DFT results

Task: estimate the HSE06 result for a pair made of substitutional Mg on the In site and antisite P on the In sublattice in InP (energetically preferred configuration in each charge state).
Answer: change in formation energy at a hydrostatic volume change of -1.5% (charge 0) -96 meV, change in formation energy at a hydrostatic volume change of +1.5% (charge 0) 87 meV, change in formation energy at -2% biaxial strain in the (001) plane in the most favourable orientation (charge 0) -161 meV, change in formation energy at +2% biaxial strain in the (001) plane in the most favourable orientation (charge 0) 69 meV, change in formation energy at -1% strain under uniaxial stress along [110] in the most favourable orientation (charge 0) -63 meV and change in formation energy at +1% strain under uniaxial stress along [110] in the most favourable orientation (charge 0) -9 meV

Task: estimate the HSE06 result for a pair made of substitutional N on the O site and substitutional Ta on the Hf site in monoclinic HfO2 [No. 14] (energetically preferred configuration in each charge state) (remark: not checked against measurements).
Answer: change in formation energy at a hydrostatic volume change of -1.5% (charge 0) -44 meV, change in formation energy at a hydrostatic volume change of +1.5% (charge 0) 49 meV, change in formation energy at -2% biaxial strain in the (001) plane (charge 0) -123 meV, change in formation energy at +2% biaxial strain in the (001) plane (charge 0) 120 meV, change in formation energy at -1% strain under uniaxial stress along [100] (charge 0) -14 meV and change in formation energy at +1% strain under uniaxial stress along [100] (charge 0) 17 meV